Calculated properties

Formula & Symmetry & Functional & Remark & Energy of mixing from PtPd3Ge2Si2 and PtIr3Ge2Si2 in the Pm structure [meV/atom] \\
\hline
monoclinic PtIr$_{2}$PdGe$_{2}$Si$_{2}$ & Pm & SCAN & doubtful: it includes the strain energy of another functional's geometry & -33.20 \\